First-principles data

According to r²SCAN, SnGeCSi9 (space group Cm) has a ΔE_f of 0.2 eV per atom.

At the HSE level, the (11-20) surface of InBNP (space group R3m) (10.2 Å film) shows an ionization potential (IP) of 5.1 eV.

According to HSE, ScAlN2 (space group Cm) has a calculated electronic band gap of 4.1 eV.

According to LDA, BiTeI (space group P3m1) has a cell volume per atom of 35 Å³/atom.

At the GGA-PBEsol level, Si substituting for Sb (site 2 of 4) in Ga3Al3As2Sb4 (space group P1) (1 in 8) shows a calculated maximum gap around the Fermi energy of 0.346 eV and a calculated gap between the highest occupied and lowest unoccupied levels of 0.000 eV.

According to rev-vdW-DF2, 2H-SiC (space group P63mc) (remark: doubtful: it includes the strain energy of another functional's geometry) has a ΔE_f of -0.3 eV per atom. Experimentally, SiC (phase not stated) has a formation enthalpy of -65.3 kJ/mol, or -0.338 eV/atom (298 K, marked uncertain).

According to PBE+D3(BJ), a sheet of Bi3SbTe6 (space group Pm) (1 layer) (remark: doubtful) has a cleavage energy E_cl of 0.4 J/m^2.

At the LDA level, a Cd-on-Au substitution (Cd_{Au}) in C15 Au2Bi (Cd doping level: 25%) shows a near-Fermi-level density of states (DOS, window half-width ≈ 0.4 eV) of 0.334 states/eV per atom.

At the GGA-PBE level, the (100) surface of ZnSiO3 (space group C2/m) (11.8 Å film) shows a γ_surf of 1.6 J/m^2.

According to LDA, the (100) facet of TiNbO4 (space group Cmmm) (slab thickness = 9.9 Å) has a near-Fermi-level density of states (DOS, window half-width ≈ 0.2 eV) of 0.452 states/eV per atom.

At the r²SCAN level, a neutral native Ga interstitial (Ga_{i}) in ordered GaSb0.5As0.5 (space group Pmm2) (pure-element reservoirs, 24-atom supercell) (remark: doubtful: it includes the strain energy of another functional's geometry) shows a formation enthalpy of 1.9 eV.

According to GGA-PBEsol, the (10-10) facet of CuO (space group P63mc) (slab thickness = 5.3 Å) has a γ_surf of 0.5 J/m^2.

At the r²SCAN level, a neutral Al vacancy (site 1 of 3) in Na7Al3O8 (space group P-1) (36-atom cell) shows a total spin magnetic moment of the cell of 3 μB and a largest on-site spin moment of 0.846 μB.

At the GGA-PBE level, the (110) facet of HfTaSi (space group Fmmm) (slab thickness = 6.7 Å) shows a γ_surf of 2.4 J/m^2.

According to GGA-PBE, Sn3GeS6Se2 (space group C2/m) (remark: doubtful) has a reciprocal of the direction-averaged inverse hole effective mass of 0.685 mₑ.

According to GGA-PBE, ordered Zr0.5Ti0.5Si (space group Pmn21) has a cell volume per atom of 16 Å³/atom.